[r2SCAN] orthorhombic MgNi₂Ga₃ (No. 63): shortest Ni–Ga bond length = 2.40 Å, shortest Mg–Ni bond length = 2.72 Å
[r2SCAN] trigonal TlGeIO₆ (No. 149): shortest I–O bond length = 1.89 Å, shortest Ge–O bond length = 1.91 Å, shortest Tl–O bond length = 2.86 Å
[r2SCAN] KPt3AlO8 (Cm): cell volume per atom = 12 A^3/atom
[r2SCAN+U] LiMnBO3 (P-6): effective mass of electrons = 0.52 mₑ
[r2SCAN+rVV10] triclinic C₃₀H₃₆Cl₄Mn₂N₆ (No. 2): electron occupation of the 2p subshell per nitrogen atom = 3.3, DOS-weighted average of E − E_VBM over occupied N 2p states = -5.36 eV, electron occupation of the 1s subshell per hydrogen atom = 0.7, DOS-weighted average of E − E_VBM over occupied H 1s states = -6.38 eV, electron occupation of the 3d subshell per manganese atom = 5.2, DOS-weighted average of E − E_VBM over occupied Mn 3d states = -2.10 eV
[r2SCAN] orthorhombic La₆Co₂Sb (No. 71): mean La Bader volume = 29.2 Å³, mean Co Bader volume = 22.8 Å³, mean Sb Bader volume = 45.2 Å³
[r2SCAN+rVV10] FeTaSe3 (P21/m): mean Bader effective charge QB of Fe = 0.57 e, mean Bader effective charge QB of Ta = 1.71 e, mean Bader effective charge QB of Se = -0.76 e
[HSE06] monoclinic RbAg₃GeS₄ (No. 11): theoretical direct band gap = 2.31 eV, theoretical band gap with SOC = 2.26 eV